ωB97M-V//r2SCAN+rVV10 run on amorphous Al2O3 film surface with an areal OH density of 7.2/nm², reaction [C6H4N3]* + Mo(CO)6 → [C6H4N3]Mo(CO)5* + CO at a full inhibitor layer of benzotriazole (bound by benzotriazole + OH* → C6H4N3* + H2O; 3.6 per nm²), surface cell area 1.11 nm² (remark: not checked against measurements; one patch of a glass that a learned potential made; the slab has a lower form) finished: transition-state level, with the zero of energy at the separated reactants = 0.94 eV, activation energy E_a referenced to the adsorbed state = 1.61 eV, energy change of reaction from isolated reactants to adsorbed products = -0.05 eV, E(separated products) − E(separated reactants) = 0.16 eV
RPBE ΔSCF on r2SCAN+rVV10 geometries run on CoSi2(111) without adsorbates, its outer trilayer consisting of one Co plane between two Si planes, surface Si atom (bonded to H, 3 Co and 3 Si; 0.1 Å below the adsorbate-free surface's top heavy atom) beside reacted SiH3(NEt2) (split into C4H12NSi (on Co and Si) and H (on Co and Si)), surface coverage 0.91 nm⁻² (remark: its lab check passed, but had no case like this; other products may be lower) finished: Si 2p3/2 BE (vs. E_F, one-point calibration to experiment) = 99.26 eV, Si 2p3/2 core-level shift with respect to the substrate line = -0.24 eV
r2SCAN+rVV10 run on the 180° domain wall on (10-10) in R3c LiTaO3, the X wall, at -1% biaxial strain across the polar axis finished: l_av(Li), domain interior = 2.122 Å, l_av(Ta), domain interior = 1.987 Å, avg. Li bond length, DW region = 2.141 Å, avg. Ta bond length, DW region = 1.981 Å, mean Li bond length at the transition state for domain-wall motion = 2.126 Å, mean Ta bond length at the transition state for domain-wall motion = 1.980 Å
HSE run on zinc-blende SiGe (F-43m), P on Si's site next to interstitial H, an ordered alloy, charge +1, spin 1/2, about C3v symmetry, nucleus: Ge with 4 Si at 2.39 to 2.40 Å, 8.27 Å from the atom with the most spin, mean of 3 alike (remark: this charge is never the stable one; the isotropic part lacks core polarization) finished: isotropic ⁷³Ge hyperfine constant = -5.73 MHz, ⁷³Ge axial hyperfine parameter b (defined by A∥ = a + 2b) = -0.26 MHz
r2SCAN+rVV10 run on freestanding Hf0.5Zr0.5O2 membrane with (010) faces and 6 cation layers, derived from the polar oIII polymorph (Pca2_1), polar axis along c, alternating Hf and Zr planes, 3 H2O adsorbed per 27 Å² surface cell on each side (remark: not checked against measurements) finished: energy above the monoclinic bulk (space group P21/c), with H2O referenced to the free molecule at 0 K = -92.2 meV per cation, energy of the parent bulk crystal relative to the bulk monoclinic (P21/c) phase = 38.7 meV per cation
HSE06 on r2SCAN geometries run on non-crystalline InGaZnO4 formed by cooling at 3 kelvin per picosecond, Zn atom (bonded to 3 O; to 4 O without the defect; 2.18 Å from the defect) at an O vacancy (charge 0; the missing O was bonded to 1 In, 1 Ga and 2 Zn; nearest metals In at 1.5 Å, Ga at 1.8 Å, Zn at 2.2 Å, Zn at 2.7 Å and Ga at 3.5 Å) (remark: such values missed their lab check; a learned potential made the glass; includes a lasting rearrangement of the glass) finished: zinc-67 quadrupolar coupling C_Q = -36.5 MHz
r²SCAN run on diamond cubic Si (No. 227), Ga_Si–C_Si center, ground-state configuration in each charge state finished: lowest of the three principal elastic dipole components, charge -1, Fermi level pinned to the VBM (positive = lattice dilation) = -13.5 eV, intermediate principal double-force moment of the defect (elastic dipole, positive = expansive), charge -1, Fermi level at the top of the valence band = -13.5 eV, largest eigenvalue of the defect force-dipole tensor at charge -1, with the Fermi level at the valence band edge (positive when the defect expands the lattice) = -12.3 eV
a collision-limit estimate on ωB97M(2)//PBE0-D3(BJ) run on gas-phase reaction [AlMe2(NEt2)]2 → 2 AlMe2(NEt2) (remark: not checked against measurements) finished: log₁₀ of the upper-bound high-pressure-limit rate coefficient in s⁻¹ at 200 °C = -3.0, log₁₀ of the upper-bound high-pressure-limit rate coefficient in s⁻¹ at 300 °C = 1.1, log₁₀ of the upper-bound high-pressure-limit rate coefficient in s⁻¹ at 400 °C = 3.9
ωB97M-V//r2SCAN+rVV10 run on amorphous HfO2 film surface with an areal OH density of 6.7/nm², reaction O-[C6H11]* + HfCl4 → O-HfCl3* + [C6H11]Cl at a full inhibitor layer of 3-hexyne (bound by hexyne + H* → C6H11*; 2.5 per nm²), surface cell area 1.19 nm² (remark: not checked against measurements; from a constrained structure, not a true saddle; one patch of a glass that a learned potential made) finished: transition-state level, with the zero of energy at the separated reactants = 0.41 eV, activation energy E_a referenced to the adsorbed state = 2.40 eV
r²SCAN run on amorphous indium gallium zinc oxide with an atomic ratio of In:Ga:Zn = 1:1:4, O atom (bonded to 2 Ga and 1 Zn; 3.23 Å from the defect) at an O vacancy (charge +2; the missing O was bonded to 1 Ga and 3 Zn; nearest metals Zn at 2.2 Å, Zn at 2.4 Å, Ga at 2.4 Å, Zn at 2.6 Å and Ga at 3.1 Å) (remark: not checked against measurements; a learned potential made the glass; without the cell's charged background, about 0.2 eV higher per unit of positive charge; with the core hole its sign may differ) finished: initial-state oxygen 1s core-electron binding energy minus its mean value in the film without defects = 0.09 eV, initial-state O 1s core-level binding energy shift relative to the same atom in the defect-free structure = 0.14 eV
HSE06 on r2SCAN geometries run on amorphous In-Ga-Zn oxide (In:Ga:Zn = 3:1:1), O atom (bonded to 4 In; 3.10 Å from the defect) at an O vacancy (charge +2; the missing O was bonded to 3 In and 1 Ga; nearest metals Ga at 2.1 Å, In at 2.5 Å, In at 2.5 Å, In at 2.7 Å and In at 3.3 Å) (remark: such values missed their lab check; a learned potential made the glass) finished: ¹⁷O quadrupolar coupling constant C_Q = 1.97 MHz
PBEsol ΔSCF on r2SCAN+rVV10 geometries run on adsorbate-free Cu(111), surface Cu atom (bonded to 9 Cu, and to Cl of the adsorbate; 0.2 Å above the adsorbate-free surface's top heavy atom; one of 2 alike) beside intact adsorbed ZnCl2, surface coverage 1.14 nm⁻² (remark: its lab check passed, but had no case like this; at best metastable, as a reacted form is lower) finished: Cu 2p3/2 BE (vs. E_F, one-point calibration to experiment) = 932.48 eV, Cu 2p3/2 core-level shift with respect to the substrate line = -0.33 eV
transition-state theory on r2SCAN+rVV10 run on clean molybdenum (110) surface, reaction MoO2Cl2 → MoO2Cl* + Cl* at a full inhibitor layer of trimethoxy(propyl)silane (bound by Si(nPr)(OMe)3 → SiC5H13O2* + CH2O* + ½ H2; 2.0 per nm²), A = 1.54 nm², P = 10 Pa (remark: not checked against measurements; from a constrained structure, not a true saddle; the adsorbed precursor is ionized, so this holds only at about one per cell; the inhibitors move aside, over an unknown barrier; the product can fall back, so it assumes a further step that takes 1 s; the top may be a constrained point on the way into the layer; with estimated vibrations) finished: log₁₀ of the net reaction rate per surface site (s⁻¹) at 250 °C, side reactions ignored = 3.7, log₁₀ of the net reaction rate per surface site (s⁻¹) at 400 °C, side reactions ignored = 2.9, log₁₀ of the net reaction rate per surface site (s⁻¹) at 550 °C, side reactions ignored = 1.6
GGA-PBEsol run on adsorbed Hf atom on the Si termination of C49 HfSi2(021), ideal bulk-truncated surface (remark: the same calculation in r2SCAN missed its lab check on pure metals' adatoms; a lower path may exist; another, rearranged cut of this plane is lower; this ideal face wouldn't be stable in equilibrium) finished: E_m (∥ [100]) = 1.50 eV, diffusion activation energy Q = E_f + E_m along [100], stoichiometric crystal at 300 °C = 3.39 eV, migration barrier across [100] = 2.01 eV, E_f + E_m, diffusion ⊥ [100], stoichiometric, 300 °C = 3.91 eV
PW6B95-D3(BJ)//ωB97X-D3(BJ) run on gaseous CoH(CH3O)(CO)2(NO) (remark: spin-contaminated; a species has a lower, rearranged form) finished: E(triplet) − E(singlet) = 28.2 kJ mol⁻¹
r2SCAN+rVV10 run on monoclinic ZrO2, space group P21/c, doped with erbium (18.8% of cation sites) and containing 4.69% compensating oxygen vacancies, stress-free, Zr26Er6O61 SQS supercell, one configuration finished: ⟨ε^S⟩, static relative permittivity = 18.6, lowest principal static dielectric constant at constant strain = 16.4, intermediate principal value of the clamped static dielectric tensor = 19.1, highest principal static relative permittivity at constant strain = 20.2
RPBE at r2SCAN's lattice run on alpha-quartz SiO2 (P3221), C on Si's site, charge 0, C2 symmetry, local vibrational mode: the 2nd highest of 6, in a phonon gap (remark: its lab check passed, but had no case like this) finished: wave number within the harmonic approximation = 957 1/cm
r2SCAN+rVV10//rev-vdW-DF2 run on solid Al(C10H18N3)H2 (C10H18N3 has SMILES CN(C)Cc1ccc(CN(C)C)[n-]1), molecular crystal, sp. gr. P21/c, Z(primitive) = 4 (remark: the same calculation in rev-vdW-DF2 missed its lab check on differences between like compounds) finished: sublimation energy excluding zero-point and thermal contributions = 104.6 kJ mol⁻¹, estimated sublimation enthalpy ΔH_sub at 298 K (static ΔE_sub − 2RT) = 99.7 kJ mol⁻¹
r2SCAN + Landauer transport run on fcc Rh Σ11 (113)[1-10] symmetric tilt GB with C at the boundary, solute in interstitial positions, 2.78 per nm² of boundary area (remark: this method missed its lab check on pure metals' clean boundaries) finished: ΔRA relative to the clean boundary = 0.040 fΩ m², RA product = 0.235 fΩ m², electron reflection coefficient R (mean) = 35.6 %, Landauer conductance per unit cross-sectional area = 1.519 ×10¹⁵ S/m²
rev-vdW-DF2 run on parallel-stacked PtS2 (top)/GaS (bottom) bilayer in the AbbA BcA configuration, sites labeled bottom to top, uppercase for anions and lowercase for cations, strained to the same lattice parameter (remark: not checked against measurements) finished: electrostatic potential offset between vacuum plateaus (top minus bottom) = -236.3 mV, ω_shear (rigid layers) = 18.6 1/cm, interlayer breathing mode frequency in the rigid-layer approximation = 29.3 1/cm
transition-state theory on rev-vdW-DF2//r2SCAN+rVV10 run on bare TiN(100), tricarbonyl(trimethylenemethane)ruthenium adsorbed on a full inhibitor layer of methanethiol (bound by MeSH → CH3S* + ½ H2; 6.2 per nm²), less one molecule per cell,, 1.78 nm² cell, gas at 10 Pa (remark: not checked against measurements; with estimated vibrations) finished: log10 of the equilibrium fractional coverage by the intact molecule at 250 °C, ignoring reactions = -13.0
RPBE on rescaled r2SCAN geometries (VASP) run on Au (No. 225), Se on Au's site at the intrinsic stacking fault on (111), vs. its position in the bulk host (remark: not checked against measurements) finished: site energy ΔE in a hexagonal (ABA) stacking environment, 1.2 Å from the central plane of the planar defect = -0.082 eV, relative energy of the site with local cubic stacking at a distance of 3.6 Å from the middle of the fault = -0.045 eV
r²SCAN run on Σ5 (310)[001] symmetric tilt grain boundary in CsCl-type IrAl (remark: not checked against measurements) finished: work of separation = 3.67 J/m^2
r2SCAN+rVV10 run on La-doped antipolar orthorhombic Pbca Hf0.5Zr0.5O2 with 6.25% La on the cation sites and 1.56% charge-compensating O vacancies on the O sites, epitaxial constraint: polar phase (001), biaxial strain 0%, orientation of lowest energy for this phase, 1 SQS, Hf15Zr15La2O63 finished: effective coordination number of lanthanum = 6.6, average bond length of La = 2.393 Å, effective coordination number of hafnium = 6.8, average bond length of Hf = 2.137 Å, effective coordination number of zirconium = 6.6, average bond length of Zr = 2.149 Å
r2SCAN+rVV10 in VASP run on SiH3Cl on clean Ru(0001), coverage 0.99 per nm², reacted: split into SiCl (on Ru) and 3 × H (on Ru), 3 Si-H bonds opened (remark: this method missed its lab check) finished: E_ads for reactive adsorption from the gas phase (negative if exothermic) = -3.95 eV
r2SCAN-D4//ωB97X-D3(BJ) run on gas-phase dissociative attachment (e + Ni(CO) → CO + Ni⁻) (remark: not checked against measurements; the double hybrid and the other functionals disagree) finished: thermochemical threshold E_th(0 K) = 1.05 eV
PBEsol on rescaled RPBE geometries run on Co (Fm-3m), interstitial N, ferromagnetic, most stable site, N next to 6 Co, N taken from N2 gas (remark: the same calculation in RPBE missed its lab check on heats of solution) finished: heat of solution without zero-point correction = -0.29 eV, energy of solution E_sol corrected for zero-point vibrations using RPBE frequencies = -0.27 eV
r2SCAN-D4/SMD//B3LYP-D4 run on joint attack of aqueous HF and H3O⁺ on cluster-modeled low-k organosilicate (Si(CH3)2F-OSiH3) with Si-O bond rupture, direct reaction with 1 M pre-associated etchant without forming an adduct, 3 extra explicit solvent waters (remark: this method missed its lab check) finished: G_rel of the reactant complex (RC) at 25 °C, with the infinitely separated reactants set to zero = 28.8 kJ mol⁻¹, free energy of activation for Si–F bond formation with Si–O bond cleavage and 3 hydrogen transfers at 25 °C, measured from the isolated reactants = 87.3 kJ mol⁻¹, relative Gibbs energy of the post-reaction complex (25 °C, separated reactants as zero) = 22.3 kJ mol⁻¹
RPBE on r2SCAN geometries run on amorphous W2N with one added Bi atom, geometry-optimized from the largest cavities, site average (remark: the same calculation in r2SCAN missed its lab check; a learned potential made the glass; some hops end in hardly any well; some hops don't start from their lowest state; single hops understate the barrier to diffusion) finished: migration barrier of the lowest-energy single hop, relative to its starting site = 2.99 eV, saddle-point solution energy of the lowest-barrier hop vs. bulk Bi = 5.10 eV
r2SCAN+rVV10//rev-vdW-DF2 run on the reaction NH3* → NH2* + H* on Ir(111) precovered with 1.9 acac per nm², 1.61 nm² cell, acac: acetylacetonate (remark: the same calculation in rev-vdW-DF2 missed its lab check on clean surfaces' barriers) finished: E_TS − E_IS, with the adsorbed reactant as initial state = 1.44 eV, reverse reaction barrier with respect to separately adsorbed products = 0.83 eV
r2SCAN+rVV10 run on Ru_4 on ML 1T-PtSe2, not reacted with the substrate (remark: this method missed its lab check; rests on an intact structure that is metastable against reacting with the surface) finished: energy of the heaped or upright form less the flat-lying form = -0.57 eV
r2SCAN + T-matrix and Boltzmann transport run on wurtzite AlN (No. 186), B_Al defect, electrically neutral, 1x10^20 defects/cc (remark: this method missed its lab check) finished: average rate of phonon scattering by defects at 2 THz = 0.072 ns⁻¹, average rate of phonon scattering by defects at 3 THz = 0.41 ns⁻¹, average rate of phonon scattering by defects at 4 THz = 1.5 ns⁻¹, average rate of phonon scattering by defects at 6 THz = 9.0 ns⁻¹, average rate of phonon scattering by defects at 8 THz = 50 ns⁻¹, average rate of phonon scattering by defects at 12 THz = 110 ns⁻¹